First-principles data

amorphous InGaZnO$_4$ quenched at 270 K/ps, O atom (bonded to 2 In, 1 Ga and 1 Zn; 2.88 Å from the defect) at an O vacancy holding one H (charge -1; as H on metal; the missing O was bonded to 2 In and 2 Zn; nearest metals Zn at 1.8 Å, In at 2.1 Å, Zn at 2.1 Å, In at 2.4 Å and Ga at 3.3 Å)
functional: HSE06 on r2SCAN geometries
remark: such values missed their lab check; a learned potential made the glass; it may ionize in a larger cell; metals trap two of the electrons, and in HSE06 such forms are almost never as stable as charge +1
¹⁷O QCC (C_Q): -2.57 MHz